Calculated properties

According to DFT (r2SCAN), substitutional copper in Ge (charge state -3) has a distance from Cu to Ge (the 4 nearest Ge) of 2.28 Å.